Crystal, System, Method, Remark, Result
low-cristobalite SiO2 (101) facet terminated by single silanols at 4.9/nm², "Al atom (in CH3AlClO3; bonded to C and Cl, and to 2 O of the surface) of the adsorbed product of the step O-AlMeCl* + O3 → O-AlCl(CH2-OOOH)* (earlier: AlMe2Cl monomer binds at O-H and loses Me as CH4), coverage 0.61 per nm²", r²SCAN+rVV10, the product may have lower forms, aluminum–carbon bond length 2.00 Å; aluminum–chlorine bond length 2.15 Å; shortest adsorbate–surface Al–O distance 1.73 Å; distance from Al to the farthest surface O atom bonded to it 1.87 Å; height relative to the topmost heavy atom of the surface before adsorption 0.9 Å
unpassivated germanium (100) in the p(2×2) tilted-dimer structure, "Al atom (in C2H6Al; bonded to 2 C, and to 2 Ge of the surface) of the adsorbed product of the step AlMe3 → AlMe2* + Me*, coverage 0.78 per nm²", r²SCAN+rVV10, the product may have lower forms, aluminum–carbon bond length 1.96 Å; shortest adsorbate–surface Al–Ge distance 2.60 Å; distance from Al to the farthest surface Ge atom bonded to it 2.71 Å; height relative to the topmost heavy atom of the surface before adsorption 1.6 Å